Computed values

We ran r2SCAN+rVV10 on a Hf atom (in C9H17HfN2; bonded to 2 N and 5 C, and to O of the surface) of reacted HfCp(NMe2)3 (split into C9H17HfN2 (on O) and C2H6N (on Sn)) on clean rutile SnO2(110) (θ = 0.78 nm⁻²) (remark: other products may be lower) and found that its shortest bond length Hf-N is 2.04 Å, its longest bond length Hf-N is 2.12 Å, its shortest bond length Hf-C is 2.47 Å, its longest bond length Hf-C is 2.54 Å, its bond length Hf-O (to the surface) is 2.08 Å and its height above the adsorbate-free surface's top heavy atom is 2.2 Å.